{"formula": "am-InGaZnO4", "case": "O atom (bonded to 2 In and 1 Zn; 3.27 Å from the defect) at interstitial H (charge +1; as a hydroxyl; nearest metals Ga at 2.5 Å, In at 2.6 Å, In at 2.7 Å, In at 2.9 Å and Ga at 2.9 Å)", "xc": "r2SCAN", "remark": "such values missed their lab check; a learned potential made the glass; includes a lasting rearrangement of the glass", "electric quadrupole coupling constant C_Q of the O-17 nucleus [MHz]": 5.58, "η (EFG)": 0.14}